According to r2SCAN+rVV10 shifted to the HSE06 gap, Cs2PbCe2Se6 in No. 12 has a RI (long-wavelength limit) of 2.48, an ε∞ of 6.17, a real refractive index (589 nm) of 3.09, an optical anisotropy Δn in the long-wavelength limit of 0.324, a birefringence at 589 nm of 0.852 and a direct-transition absorption onset at α = 1 × 10⁴ cm⁻¹ of 1.84 eV.

According to DFT (r2SCAN), Ti10Al3Sb3 in No. 189 has a B0 of 120 GPa.